SiH₂Cl₂ + CH₃ → SiHCl₂ + CH₄ (abstraction, gas phase)
functional: ωB97X-D3(BJ)
Si-H distance (reacting bond in the first reactant): 1.47 Å
Si-H Mayer bond order (reacting bond in the first reactant): 0.94
Hirshfeld charge on the Si in the first reactant: 0.35 e

second transition state in the aqueous oxidation of the Si-H bond of Si(OSiH3)2(SiH3)-H (a cluster model of silicon's native oxide) by HO2⁻, 3 further explicit waters, etchant at 1 mol/L, multistep oxidation; at this point: H-O forms, Si-H breaks, O-O breaks and H transfer
functional: B3LYP-D4/C-PCM
Si-H distance (bond to the leaving group): 1.629 Å
magnitude of the imaginary frequency: 620 cm-1

second intermediate in the aqueous cleavage of the Si-H bond of Si(SiH3)(SnH3)(OH)-H (a cluster model of SiGeSn) by OH⁻, 3 further explicit waters, etchant at 1 mol/L, associative path; at this point: with the bond broken and a new group on the center
functional: B3LYP-D4/C-PCM
Si-H distance (bond to the leaving group): 3.498 Å

intermediate in the aqueous oxidation of the Si-H bond of Si(OH)3-H by HO2⁻, 3 further explicit waters, etchant at 1 mol/L, multistep oxidation; at this point: adduct
functional: B3LYP-D4/C-PCM
Si-H distance (bond to the leaving group): 1.497 Å

the first transition state in the aqueous cleavage of the Si-H bond of Si(GeH3)2(SiH3)-H (a cluster model of SiGe) by HF, 3 further explicit waters, etchant at 1 mol/L, associative path; at this point: Si-F forms and 2 H transfers
functional: B3LYP-D4/C-PCM
Si-H distance (bond to the leaving group): 1.488 Å
magnitude of the imaginary frequency: 385 cm-1
Si-F distance (forming bond): 1.926 Å
angle between the forming bond and the bond to the leaving group: 86 degrees

gaseous SiHEt3, name: triethylsilane
functional: ωB97X-D3(BJ)
Si-H distance (center to ligand): 1.496 Å
Si-C distance (center to ligand): 1.878 Å
smallest C-Si-C angle: 110 degrees
largest C-Si-C angle: 111 degrees
smallest C-Si-H angle: 108 degrees
largest C-Si-H angle: 109 degrees

gaseous SiH(NH2)⁺, doublet, cation of: amidohydridosilicon
functional: ωB97X-D3(BJ)
Si-H distance (center to ligand): 1.490 Å
Si-N distance: 1.641 Å
H-Si-N angle: 117 degrees

transition state of the gas-phase silylation SiHCl3 + SiHCl3 → Si2Cl6 + H2, singlet pathway
functional: ωB97X-D3(BJ)
Si-H distance (shorter breaking bond): 1.68 Å
Si-H Mayer bond order (shorter breaking bond): 0.45
Si-H distance (longer breaking bond): 1.92 Å
Si-H Mayer bond order (longer breaking bond): 0.20
Si-Si distance (forming bond): 2.58 Å
Si-Si Mayer bond order (forming bond): 0.60

the gas-phase ligand exchange SiHCl3 + AlH(CH3)2 → SiH2Cl2 + Al(CH3)2Cl
functional: ωB97X-D3(BJ)
Si-H distance (new bond in the first product): 1.47 Å
Si-H Mayer bond order (new bond in the first product): 0.94
Hirshfeld charge on the Si in the first product: 0.35 e
Al-Cl distance (new bond in the second product): 2.11 Å
Al-Cl Mayer bond order (new bond in the second product): 1.14
Hirshfeld charge on the Al in the second product: 0.58 e

the transition state of the gas-phase ligand exchange RhH(CO)4 + SiH2Cl2 → RhCl(CO)4 + SiH3Cl, singlet path
functional: ωB97X-D3(BJ)
Si-H distance (forming bond): 1.49 Å
Si-H Mayer bond order (forming bond): 0.81

first transition state in the aqueous cleavage of the Si-H bond of Si-H on the dimer of a nine-atom cage cut from Si(100) and capped with H (a cluster model of silicon) by water, 3 further explicit waters, in pure water, associative path; at this point: Si-O forms and 2 H transfers
functional: B3LYP-D4/C-PCM
Si-H distance (bond to the leaving group): 1.496 Å
magnitude of the imaginary frequency: 410 cm-1
Si-O distance (forming bond): 1.934 Å
angle between the forming bond and the bond to the leaving group: 88 degrees

oxidative addition Ir(CH₂CHCH₂)(CO)₂(g) + SiH₂Cl₂(g) → IrH(CH₂CHCH₂)(SiHCl₂)(CO)₂(g)
functional: ωB97X-D3(BJ)
Si-H distance (broken bond, in the product): 2.51 Å
Si-H Mayer bond order (broken bond, in the product): 0.12
Ir-Si distance (new bond in the product): 2.33 Å
Ir-Si Mayer bond order (new bond in the product): 0.78
Ir-H distance (new bond in the product): 1.62 Å
Ir-H Mayer bond order (new bond in the product): 0.75

first-order saddle point along the gas-phase abstraction path from SiHCl₃ + CH₃ to SiCl₃ + CH₄, S = 1/2 pathway
functional: ωB97X-D3(BJ)
Si-H distance (breaking bond): 1.58 Å
Si-H Mayer bond order (breaking bond): 0.73
C-H distance (forming bond): 1.58 Å
C-H Mayer bond order (forming bond): 0.28

gaseous SiH3(SMe), name: (methanethiolato)silane
functional: ωB97X-D3(BJ)
Si-H distance (center to ligand): 1.480 Å
Si-S distance: 2.119 Å
smallest H-Si-H angle: 108 degrees
largest H-Si-H angle: 110 degrees
smallest H-Si-S angle: 107 degrees
largest H-Si-S angle: 111 degrees

intermediate in the aqueous cleavage of the Si-H bond of SiH2(GeH3)-H (a cluster model of SiGe) by HF2⁻, 3 further explicit waters, etchant at 1 mol/L, associative path; at this point: adduct
functional: B3LYP-D4/C-PCM
Si-H distance (bond to the leaving group): 1.486 Å
Si-F distance (new bond): 1.934 Å
angle between the new bond and the bond to the leaving group: 86 degrees

gas-phase ligand exchange SiH3N(CH3)2 + Al(N(CH3)2)3 → SiH2(N(CH3)2)2 + AlH(N(CH3)2)2
functional: ωB97X-D3(BJ)
Si-H distance (reacting bond in the first reactant): 1.49 Å
Si-H Mayer bond order (reacting bond in the first reactant): 0.95
Hirshfeld charge on the Si in the first reactant: 0.34 e
Al-N distance (reacting bond in the second reactant): 1.78 Å
Al-N Mayer bond order (reacting bond in the second reactant): 1.11
Hirshfeld charge on the Al in the second reactant: 0.58 e

gaseous SiHMe⁻, doublet, anion of: hydrido(methyl)silicon
functional: ωB97X-D3(BJ)
Si-H distance (center to ligand): 1.550 Å
Si-C distance: 1.967 Å
C-Si-H angle: 95 degrees

third transition state in the aqueous cleavage of the Si-H bond of Si(GeH3)2(SiH3)-H (a cluster model of SiGe) by OH⁻, 3 further explicit waters, etchant at 1 mol/L, associative path; at this point: H transfer
functional: B3LYP-D4/C-PCM
Si-H distance (bond to the leaving group): 3.380 Å
magnitude of the imaginary frequency: 696 cm-1

gaseous SiHClI, name: chloroiodosilyl radical
functional: ωB97X-D3(BJ)
Si-H distance: 1.485 Å
Si-Cl distance: 2.048 Å
Si-I distance: 2.409 Å
Cl-Si-H angle: 107 degrees
Cl-Si-I angle: 111 degrees
H-Si-I angle: 109 degrees

gaseous SiH(NHMe), name: hydrido(methylamido)silicon
functional: ωB97X-D3(BJ)
Si-H distance (center to ligand): 1.528 Å
Si-N distance: 1.705 Å
H-Si-N angle: 94 degrees

the first transition state in the aqueous cleavage of the Si-H bond of Si(OSiH3)3-H (a cluster model of silicon's native oxide) by HF with acetic acid, 3 further explicit waters, etchant at 1 mol/L, its parts already together, associative path; at this point: Si-F forms
functional: B3LYP-D4/C-PCM
Si-H distance (bond to the leaving group): 1.459 Å
magnitude of the imaginary frequency: 110 cm-1
Si-F distance (forming bond): 2.295 Å
angle between the forming bond and the bond to the leaving group: 74 degrees

intermediate in the aqueous cleavage of the Si-H bond of SiH(SiH3)2-H (a cluster model of silicon) by HF2⁻, 4 further explicit waters, etchant at 1 mol/L, associative path; at this point: adduct
functional: B3LYP-D4/C-PCM
Si-H distance (bond to the leaving group): 1.566 Å
Si-F distance (new bond): 1.958 Å
angle between the new bond and the bond to the leaving group: 179 degrees

intermediate in the aqueous cleavage of the Si-H bond of SiH(SiH3)2-H (a cluster model of silicon) by HF2⁻ with NH4⁺, 3 further explicit waters, etchant at 1 mol/L, its parts already together, associative path; at this point: adduct
functional: B3LYP-D4/C-PCM
Si-H distance (bond to the leaving group): 1.488 Å
Si-F distance (new bond): 1.949 Å
angle between the new bond and the bond to the leaving group: 85 degrees

first transition state in the aqueous oxidation of the Si-H bond of Si(OH)3-H by HO2⁻, 3 further explicit waters, etchant at 1 mol/L, multistep oxidation; at this point: Si-O forms
functional: B3LYP-D4/C-PCM
Si-H distance (bond to the leaving group): 1.469 Å
magnitude of the imaginary frequency: 79 cm-1
Si-O distance (forming bond): 2.471 Å
angle between the forming bond and the bond to the leaving group: 75 degrees